DFT results

| formula | space group | case | method | ΔE_f [eV] |
|---|---|---|---|---|
| Ru2CoNiAl4 | P4/mmm | neutral Co vacancy, 32-atom supercell, elemental reference states | MACE-MPA-0 (machine-learned potential) | 1.6 |
| GaAl3Sb4 | Cc | neutral Al vacancy (site 3 of 3), 32-atom supercell, elemental reference states | MACE-MPA-0 (machine-learned potential) | 1.6 |
| YGa2AlN4 | Pmm2 | neutral antisite Y on the Ga sublattice, 32-atom supercell, elemental reference states | MACE-MPA-0 (machine-learned potential) | -1.7 |
| Co2PtNi2Al3 | Cmmm | neutral antisite Ni on the Pt sublattice, 32-atom supercell, elemental reference states | PBEsol | 0.4 |